{"formula": "hexagonal CaHg2", "sg": "P6/mmm", "xc": "r2SCAN meta-GGA", "density [g/cm³]": 9.69, "energy above competing phases [meV/atom]": -35, "cohesive energy [eV/atom]": 1.53, "states at Fermi level [per eV per atom]": 0.42}
{"formula": "tetragonal BiNb", "sg": "P4/nmm", "xc": "GGA-PBE", "density [g/cm³]": 9.92, "energy above competing phases [meV/atom]": -5, "cohesive energy [eV/atom]": 4.76, "states at Fermi level [per eV per atom]": 0.62}